Computed values

Formula	Case	Theory	Remark	Result
Nb + Cd system (two neutral atoms in free space)	most stable electronic state found, E = 0 for the dissociated atoms	scalar-relativistic LDA	not checked against measurements	interaction potential at an internuclear distance of 0.3 Å 11485.8 eV; interaction potential at an internuclear distance of 0.35 Å 7894.2 eV; interaction potential at an internuclear distance of 0.4 Å 5442.3 eV; interaction potential at an internuclear distance of 0.45 Å 3857.8 eV; interaction potential at an internuclear distance of 0.5 Å 2832.2 eV; interaction potential at an internuclear distance of 0.6 Å 1627.2 eV
an isolated pair of neutral P and Tc atoms	lowest electronic state found, relative to the separate atoms	scalar-relativistic MP2	not checked against measurements	interaction potential at an internuclear distance of 1.8 Å -2.006 eV; interaction potential at an internuclear distance of 2 Å -3.568 eV
Li + Cd system (two neutral atoms in free space)	most stable electronic state found, E = 0 for the dissociated atoms	scalar-relativistic Hartree-Fock	not checked against measurements	interaction potential at an internuclear distance of 1.4 Å 8.311 eV; interaction potential at an internuclear distance of 1.5 Å 6.238 eV; interaction potential at an internuclear distance of 1.6 Å 4.752 eV; interaction potential at an internuclear distance of 1.8 Å 2.866 eV; interaction potential at an internuclear distance of 2 Å 1.682 eV; interaction potential at an internuclear distance of 2.2 Å 0.939 eV
Li + Zn system (two neutral atoms in free space)	most stable electronic state found, E = 0 for the dissociated atoms	scalar-relativistic ωB97M-V	not checked against measurements	interaction potential at an internuclear distance of 2.2 Å 0.276 eV; interaction potential at an internuclear distance of 2.4 Å 0.020 eV; interaction potential at an internuclear distance of 2.6 Å -0.093 eV
isolated system of two neutral lithium atoms	most stable electronic state found, E = 0 for the dissociated atoms	scalar-relativistic ωB97M-V	not checked against measurements	interaction potential at an internuclear distance of 0.6 Å 28.84 eV; interaction potential at an internuclear distance of 0.7 Å 18.24 eV; interaction potential at an internuclear distance of 0.8 Å 12.16 eV; interaction potential at an internuclear distance of 0.9 Å 8.565 eV; interaction potential at an internuclear distance of 1 Å 6.336 eV; interaction potential at an internuclear distance of 1.1 Å 4.850 eV
Sb + Re system (two neutral atoms in free space)	most stable electronic state found, E = 0 for the dissociated atoms	scalar-relativistic Hartree-Fock	not checked against measurements; lacks spin-orbit coupling, which matters here	interaction potential at an internuclear distance of 1.8 Å 12.57 eV; interaction potential at an internuclear distance of 2 Å 5.264 eV; interaction potential at an internuclear distance of 2.2 Å 2.000 eV; interaction potential at an internuclear distance of 2.4 Å 0.650 eV
Tc + Cd system (two neutral atoms in free space)	most stable electronic state found, E = 0 for the dissociated atoms	scalar-relativistic LDA	not checked against measurements	interaction potential at an internuclear distance of 0.8 Å 571.5 eV; interaction potential at an internuclear distance of 0.9 Å 344.2 eV; interaction potential at an internuclear distance of 1 Å 215.3 eV; interaction potential at an internuclear distance of 1.1 Å 138.7 eV; interaction potential at an internuclear distance of 1.2 Å 90.97 eV; interaction potential at an internuclear distance of 1.3 Å 60.10 eV
Ar + Xe system (two neutral atoms in free space)	most stable electronic state found, E = 0 for the dissociated atoms	scalar-relativistic CCSD(T)	the same calculation in r2SCAN missed its lab check on noble gases' repulsion below 80 eV	interaction potential at an internuclear distance of 0.9 Å 273.2 eV; interaction potential at an internuclear distance of 1 Å 191.5 eV; interaction potential at an internuclear distance of 1.1 Å 135.8 eV; interaction potential at an internuclear distance of 1.2 Å 96.37 eV; interaction potential at an internuclear distance of 1.3 Å 68.22 eV; interaction potential at an internuclear distance of 1.4 Å 49.20 eV
S + Mo system (two neutral atoms in free space)	most stable electronic state found, E = 0 for the dissociated atoms	scalar-relativistic PBE0	not checked against measurements	interaction potential at an internuclear distance of 1.1 Å 69.00 eV; interaction potential at an internuclear distance of 1.2 Å 43.64 eV; interaction potential at an internuclear distance of 1.3 Å 26.84 eV; interaction potential at an internuclear distance of 1.4 Å 15.45 eV; interaction potential at an internuclear distance of 1.5 Å 8.051 eV; interaction potential at an internuclear distance of 1.6 Å 3.291 eV
N + Ne system (two neutral atoms in free space)	most stable electronic state found, E = 0 for the dissociated atoms	scalar-relativistic r2SCAN	not checked against measurements	interaction potential at an internuclear distance of 0.3 Å 767.8 eV; interaction potential at an internuclear distance of 0.35 Å 538.7 eV; interaction potential at an internuclear distance of 0.4 Å 381.8 eV; interaction potential at an internuclear distance of 0.45 Å 273.6 eV; interaction potential at an internuclear distance of 0.5 Å 198.1 eV; interaction potential at an internuclear distance of 0.6 Å 107.4 eV
I + Ta system (two neutral atoms in free space)	most stable electronic state found, E = 0 for the dissociated atoms	scalar-relativistic CCSD(T)	not checked against measurements; lacks spin-orbit coupling, which matters here	interaction potential at an internuclear distance of 1.1 Å 199.1 eV; interaction potential at an internuclear distance of 1.2 Å 132.3 eV; interaction potential at an internuclear distance of 1.3 Å 89.34 eV; interaction potential at an internuclear distance of 1.4 Å 60.66 eV; interaction potential at an internuclear distance of 1.5 Å 40.19 eV; interaction potential at an internuclear distance of 1.6 Å 26.01 eV
Na + Lu system (two neutral atoms in free space)	most stable electronic state found, E = 0 for the dissociated atoms	scalar-relativistic CCSD(T)	not checked against measurements	interaction potential at an internuclear distance of 0.6 Å 616.1 eV; interaction potential at an internuclear distance of 0.7 Å 351.9 eV; interaction potential at an internuclear distance of 0.8 Å 212.9 eV; interaction potential at an internuclear distance of 0.9 Å 136.1 eV; interaction potential at an internuclear distance of 1 Å 90.62 eV; interaction potential at an internuclear distance of 1.1 Å 61.36 eV
Ti + Ru system (two neutral atoms in free space)	most stable electronic state found, E = 0 for the dissociated atoms	scalar-relativistic Hartree-Fock	not checked against measurements	interaction potential at an internuclear distance of 0.6 Å 937.8 eV; interaction potential at an internuclear distance of 0.7 Å 531.9 eV; interaction potential at an internuclear distance of 0.8 Å 299.6 eV; interaction potential at an internuclear distance of 0.9 Å 173.7 eV; interaction potential at an internuclear distance of 1 Å 103.3 eV; interaction potential at an internuclear distance of 1.1 Å 62.21 eV
O + Cd system (two neutral atoms in free space)	most stable electronic state found, E = 0 for the dissociated atoms	scalar-relativistic LDA	not checked against measurements	interaction potential at an internuclear distance of 0.2 Å 7247.5 eV; interaction potential at an internuclear distance of 0.25 Å 4484.9 eV; interaction potential at an internuclear distance of 0.3 Å 2925.6 eV; interaction potential at an internuclear distance of 0.35 Å 2008.6 eV; interaction potential at an internuclear distance of 0.4 Å 1438.8 eV; interaction potential at an internuclear distance of 0.45 Å 1053.6 eV
He + Mn system (two neutral atoms in free space)	most stable electronic state found, E = 0 for the dissociated atoms	scalar-relativistic r2SCAN	not checked against measurements	interaction potential at an internuclear distance of 0.25 Å 749.9 eV; interaction potential at an internuclear distance of 0.3 Å 493.9 eV; interaction potential at an internuclear distance of 0.35 Å 335.6 eV; interaction potential at an internuclear distance of 0.4 Å 234.9 eV; interaction potential at an internuclear distance of 0.45 Å 169.3 eV; interaction potential at an internuclear distance of 0.5 Å 125.3 eV
Hf + Au system (two neutral atoms in free space)	most stable electronic state found, E = 0 for the dissociated atoms	scalar-relativistic LDA	not checked against measurements; lacks spin-orbit coupling, which matters here	interaction potential at an internuclear distance of 1.1 Å 180.6 eV; interaction potential at an internuclear distance of 1.2 Å 112.1 eV; interaction potential at an internuclear distance of 1.3 Å 69.93 eV; interaction potential at an internuclear distance of 1.4 Å 43.31 eV; interaction potential at an internuclear distance of 1.5 Å 26.25 eV; interaction potential at an internuclear distance of 1.6 Å 15.30 eV
F + Pt system (two neutral atoms in free space)	most stable electronic state found, E = 0 for the dissociated atoms	scalar-relativistic r2SCAN	not checked against measurements; lacks spin-orbit coupling, which matters here	interaction potential at an internuclear distance of 1.4 Å 3.131 eV; interaction potential at an internuclear distance of 1.5 Å -0.487 eV; interaction potential at an internuclear distance of 1.6 Å -2.429 eV
Rb + Tc system (two neutral atoms in free space)	most stable electronic state found, E = 0 for the dissociated atoms	scalar-relativistic Hartree-Fock	not checked against measurements	interaction potential at an internuclear distance of 2.4 Å 2.479 eV; interaction potential at an internuclear distance of 2.6 Å 1.726 eV; interaction potential at an internuclear distance of 2.8 Å 1.260 eV
an isolated pair of neutral H and In atoms	lowest electronic state found, relative to the separate atoms	scalar-relativistic MP2	not checked against measurements	interaction potential at an internuclear distance of 1.2 Å 1.699 eV; interaction potential at an internuclear distance of 1.3 Å -0.047 eV; interaction potential at an internuclear distance of 1.4 Å -1.170 eV
an isolated pair of neutral Br and Ba atoms	lowest electronic state found, relative to the separate atoms	scalar-relativistic LDA	not checked against measurements	interaction potential at an internuclear distance of 1.3 Å 78.21 eV; interaction potential at an internuclear distance of 1.4 Å 54.03 eV; interaction potential at an internuclear distance of 1.5 Å 36.96 eV; interaction potential at an internuclear distance of 1.6 Å 24.69 eV; interaction potential at an internuclear distance of 1.8 Å 9.734 eV; interaction potential at an internuclear distance of 2 Å 2.010 eV
Fe + Sr system (two neutral atoms in free space)	most stable electronic state found, E = 0 for the dissociated atoms	scalar-relativistic MP2	not checked against measurements; far from CCSD(T), as second order isn't enough	interaction potential at an internuclear distance of 1.2 Å 35.23 eV; interaction potential at an internuclear distance of 1.3 Å 19.35 eV; interaction potential at an internuclear distance of 1.4 Å 9.678 eV; interaction potential at an internuclear distance of 1.5 Å 7.616 eV
N + Hg system (two neutral atoms in free space)	most stable electronic state found, E = 0 for the dissociated atoms	scalar-relativistic PBE0	not checked against measurements	interaction potential at an internuclear distance of 1.1 Å 38.37 eV; interaction potential at an internuclear distance of 1.2 Å 23.70 eV; interaction potential at an internuclear distance of 1.3 Å 14.54 eV; interaction potential at an internuclear distance of 1.4 Å 8.863 eV; interaction potential at an internuclear distance of 1.5 Å 5.402 eV; interaction potential at an internuclear distance of 1.6 Å 3.349 eV
an isolated pair of neutral K and Xe atoms	lowest electronic state found, relative to the separate atoms	scalar-relativistic Hartree-Fock	not checked against measurements	interaction potential at an internuclear distance of 3.25 Å 0.342 eV; interaction potential at an internuclear distance of 3.5 Å 0.214 eV; interaction potential at an internuclear distance of 3.75 Å 0.146 eV
N + Mg system (two neutral atoms in free space)	most stable electronic state found, E = 0 for the dissociated atoms	scalar-relativistic MP2	not checked against measurements	interaction potential at an internuclear distance of 0.7 Å 81.97 eV; interaction potential at an internuclear distance of 0.8 Å 52.71 eV; interaction potential at an internuclear distance of 0.9 Å 35.50 eV; interaction potential at an internuclear distance of 1 Å 24.36 eV; interaction potential at an internuclear distance of 1.1 Å 16.65 eV; interaction potential at an internuclear distance of 1.2 Å 11.25 eV